DFT results

Within r2SCAN, EuMg(CO3)2 in No. 148 is found to have a conduction-band density-of-states effective mass of 0.70 m_e, an effective density of states for electrons at room temperature of 1.5e+19 per cm³, a ΔE to next CB (same spin) of 0.22 eV, an exchange splitting between the conduction band minima of the two spin channels of 0.14 eV and a spacing between the uppermost valence band and the next one of like spin of 0.00 eV.
Within r2SCAN+rVV10, LiAgPuBr6 (lithium silver plutonium bromide) in No. 163 is found to have a conduction-band density-of-states effective mass of 6.3 m_e, an effective density of states for electrons at room temperature of 4e+20 per cm³, a ΔE to next CB (same spin) of 0.00 eV, an exchange splitting between the conduction band minima of the two spin channels of 1.30 eV, a valence-band hole effective mass of 3.5 m_e and a m*_DOS,h of 4.1 m_e.
AcAlIrO6 in P312 was studied in r2SCAN, where its conduction-band density-of-states effective mass equals 6.3 m_e, its effective density of states for electrons at room temperature equals 3.9e+20 per cm³, its ΔE to next CB (same spin) equals 0.18 eV, its valence-band hole effective mass equals 20 m_e, its m*_DOS,h equals 14 m_e and its effective density of states for holes at room temperature equals 1.3e+21 per cm³.
Na3FeRh2O6 (sodium iron rhodium oxide) in No. 12 was studied in r2SCAN+U, where its conduction-band density-of-states effective mass equals 22 m_e, its effective density of states for electrons at room temperature equals 2.7e+21 per cm³, its ΔE to next CB (same spin) equals 0.00 eV, its valence-band hole effective mass equals 7.4 m_e, its m*_DOS,h equals 9.8 m_e and its effective density of states for holes at room temperature equals 7.6e+20 per cm³.